DFT results

According to r²SCAN, an O atom (bonded to 2 In and 2 Ga; 3.36 Å from the defect) at interstitial H (charge +1; as a hydroxyl; nearest metals Zn at 2.3 Å, Zn at 2.4 Å, In at 2.7 Å, In at 2.8 Å and Ga at 2.9 Å) in a-In–Ga–Zn–O with cation ratio In:Ga:Zn = 4:2:3 (remark: such values missed their lab check; a learned potential made the glass; the structure isn't a minimum in HSE06; includes a lasting rearrangement of the glass) has a ¹⁷O QCC (C_Q) of 3.23 MHz and a quadrupolar asymmetry parameter ηQ of 0.57.
At the LAK on r2SCAN geometries level, an O atom (neighbours Zn at 1.91 Å (which has 4 O), In at 2.11 Å (5 O), In at 2.15 Å (3 O); 3.48 Å from the defect) at an O vacancy holding one H (charge -1; as H on metal; the missing O was bonded to 2 In and 1 Ga; nearest metals Zn at 1.7 Å, In at 2.0 Å, In at 2.5 Å, Zn at 3.0 Å and Ga at 3.5 Å) in amorphous InGaZnO₄ cooled from the melt at 270 K/ps (remark: such values missed their lab check; a learned potential made the glass; it may ionize in a larger cell; metals trap two of the electrons, and in HSE06 such forms are almost never as stable as charge +1) shows a ¹⁷O QCC (C_Q) of 4.81 MHz and a quadrupolar asymmetry parameter ηQ of 0.44.
According to HSE06 on r2SCAN geometries, an O atom (bonded to 1 In, 1 Ga and 2 Zn; to 1 In, 1 Ga and 1 Zn without the defect; 3.53 Å from the defect) at interstitial H (charge -1; as a hydroxyl; nearest metals Ga at 2.5 Å, Zn at 2.7 Å, In at 2.8 Å, Ga at 3.4 Å and Zn at 3.6 Å) in a-In–Ga–Zn–O with cation ratio In:Ga:Zn = 1:1:4 (remark: such values missed their lab check; a learned potential made the glass; metals trap two of the electrons, and in HSE06 such forms are almost never as stable as charge +1; includes a lasting rearrangement of the glass; the sign means little, as η is near 1) has a ¹⁷O QCC (C_Q) of -2.67 MHz.